DFT results

We ran hybrid DFT (HSE06) on a nearest-neighbor N_O–Y_Zr pair in baddeleyite (zirconium dioxide) (charge -1, spin 1/2, on the O site with 4 Zr at a mean 2.21 Å, about C1 symmetry, nucleus: O with 3 Zr at 2.13 to 2.24 Å and 1 Y at 2.29 Å, 2.81 Å from the atom with the most spin) (remark: this charge is never the stable one) and found that its isotropic ¹⁷O hyperfine constant A_iso is -4.87 MHz, its anisotropic ¹⁷O hyperfine coupling constant b (A∥ = a + 2b) is -3.62 MHz, its eQV_zz/h at the ¹⁷O nucleus is 1.11 MHz, its quadrupolar asymmetry parameter ηQ is 0.64, its ∫(ρ↑ − ρ↓) dV over the atom's Voronoi cell is 0.019 electrons and its integrated s spin density inside the atomic PAW sphere is 0.001 electrons.

When a Hg_Al center in α-aluminum oxide (R-3c) (charge +1, spin 1, about C3 symmetry, nucleus: O with 3 Al at 1.87 to 2.03 Å and 1 Hg at 2.17 Å, 2.17 Å from the atom with the most spin, mean of 3 alike) is calculated with r2SCAN on HSE06 geometries (remark: in a test radical the isotropic part was over 25% off the all-electron value), the isotropic ¹⁷O hyperfine constant A_iso is -27.5 MHz and the anisotropic ¹⁷O hyperfine coupling constant b (A∥ = a + 2b) is -21.2 MHz.

When Ba on Hf's site in monoclinic HfO2 (P21/c) (charge -1, spin 1/2, about C1 symmetry, nucleus: O with 3 Hf at 2.05 to 2.12 Å, 2.66 Å from the atom with the most spin) is calculated with hybrid DFT (HSE06) (remark: this charge is never the stable one), the isotropic ¹⁷O hyperfine constant A_iso is -6.24 MHz, the anisotropic ¹⁷O hyperfine coupling constant b (A∥ = a + 2b) is -4.14 MHz, the eQV_zz/h at the ¹⁷O nucleus is -0.74 MHz, the quadrupolar asymmetry parameter ηQ is 0.78, the ∫(ρ↑ − ρ↓) dV over the atom's Voronoi cell is 0.023 electrons and the integrated s spin density inside the atomic PAW sphere is 0.001 electrons.